* Th4N2Bi2SO [C222]: HSE06 calculated band gap 0.7 eV
* rhombohedral Bi, -0.75% [11-20] uniaxial strain: r²SCAN lattice constant a 4.535 Å, lattice constant c 12.41 Å, density 9.470 g/cm³, mean distance to the nearest neighbour 3.067 Å, shortest distance from Bi to its first shell of neighbours 3.067 Å, longest distance from Bi to its first shell of neighbours 3.632 Å; vs experiment: unstrained Bi (R-3m): density 9.78 g/cm³; unstrained Bi (rhombohedral, R-3m): a = 4.55, c = 11.862 Å
* ScAgO2 [No. 194]: HSE06 bulk modulus 132 GPa
* CdSn4Se5 [No. 87], +1.5% (001) biaxial strain, out-of-plane dimension fixed: PBEsol energy relative to the unstrained cell 4.759 meV/atom, mean in-plane stress, positive in tension 2.082 GPa
* HfS2 [No. 29]: r²SCAN shear modulus (Hill average) 51.20 GPa, Young's modulus (Hill average) 131.9 GPa, Poisson's ratio (Hill average) 0.288, longitudinal speed of sound in a polycrystal 5.012 km/s, transverse speed of sound in a polycrystal 2.736 km/s
* RbCrTe2O8 [No. 147]: r²SCAN largest spin moment on one atom 2.809 μB
* WAu4 [No. 166]: HSE06 formation energy 0.2 eV per atom
* CrF6 [No. 148]: LDA+U calculated smallest direct gap 2.118 eV
* InGaB4As6 [Cm], -1% uniaxial strain along [001]: HSE06 calculated smallest direct gap 1.072 eV, energy relative to the unstrained cell 1.247 meV/atom, uniaxial stress, positive in tension -2.239 GPa
* NbSnPtS6 [No. 156], strained +2.25% in shear between [1-100] and [11-20]: rev-vdW-DF2 calculated band gap 0.0 eV
* Ti2Pt3Ni3 [No. 47]: PET-OMat-S (machine-learned potential) volume 14 Å³ per atom
* In3PtAu2 [No. 123]: HSE06 calculated band gap 0.0 eV